- gallium mononitride, Rh interstitial defect (Rh$_\text{i}$), charge +2, spin 1/2, about Cs symmetry, nucleus: Ga with 4 N at 1.93 to 2.01 Å, 4.14 Å from the atom with the most spin, mean of 2 alike: hybrid DFT (HSE06) ⁶⁹Ga quadrupole coupling constant 25.8 MHz, quadrupolar asymmetry parameter η$_{Q}$ 0.11, spin density integrated over the atom's Voronoi cell 0.004 electrons, PAW-sphere s spin population of the atom 0.002 electrons, p-orbital spin population in the atom's PAW sphere 0.003 electrons
- β-gallium sesquioxide, pair made of a F substitutional on O and a Li substitutional on Ga (F$_\text{O}$–Li$_\text{Ga}$), charge +2, spin 3/2, on the Ga site with 4 O at a mean 1.84 Å and the O site with 4 Ga at a mean 2.01 Å, about Cs symmetry, nucleus: Ga with 6 O at 1.93 to 2.06 Å, 2.02 Å from the atom with the most spin, mean of 2 alike: PBEsol on HSE06 geometries (remark: the ground state is unsure) ⁶⁹Ga quadrupole coupling constant 10.9 MHz, spin density integrated over the atom's Voronoi cell -0.007 electrons
- rutile SnO2 [P42/mnm], Al on Sn's site next to Ga on Sn's site, charge -1, spin 1/2, about Cs symmetry, nucleus: Ga with 6 O at 1.95 to 2.23 Å, part of the defect, 2.23 Å from the atom with the most spin: PBEsol on HSE06 geometries ⁶⁹Ga quadrupole coupling constant 11.5 MHz, spin density integrated over the atom's Voronoi cell -0.006 electrons
- α-Al2O3 [R-3c], Cl on O's site next to Ga on Al's site, charge 0, spin 1/2, about C1 symmetry, nucleus: Ga with 3 O at 1.90 to 2.03 Å and 1 Cl at 2.43 Å, part of the defect and with the most spin: r2SCAN on HSE06 geometries (remark: this charge is never the stable one) ⁶⁹Ga quadrupole coupling constant 39.9 MHz, spin density integrated over the atom's Voronoi cell 0.448 electrons
- monoclinic zirconium(IV) oxide, pair made of a Ga substitutional on Zr and a vacant O site (Ga$_\text{Zr}$–Va$_\text{O}$), charge 0, spin 1/2, on the O site with 3 Zr at a mean 2.09 Å, about C1 symmetry, nucleus: Ga with 5 O at 1.91 to 2.10 Å, part of the defect, 4.29 Å from the atom with the most spin: hybrid DFT (HSE06) (remark: this charge is never the stable one) ⁶⁹Ga quadrupole coupling constant 28.9 MHz, quadrupolar asymmetry parameter η$_{Q}$ 0.13, spin density integrated over the atom's Voronoi cell 0.107 electrons, PAW-sphere s spin population of the atom 0.021 electrons, p-orbital spin population in the atom's PAW sphere 0.015 electrons, integrated d spin density inside the atomic PAW sphere 0.004 electrons
- bixbyite diindium trioxide [Ia-3, No. 206], pair made of a Ga substitutional on In and a Ga substitutional on In (Ga$_\text{In}$–Ga$_\text{In}$), charge +1, spin 1/2, on the In site with 6 O at a mean 2.18 Å and the In site with 6 O at a mean 2.19 Å, about C1 symmetry, nucleus: Ga with 5 O at 1.90 to 2.06 Å, part of the defect, 2.75 Å from the atom with the most spin: PBEsol on HSE06 geometries (remark: the sign means little, as η is near 1) ⁶⁹Ga quadrupole coupling constant 13.1 MHz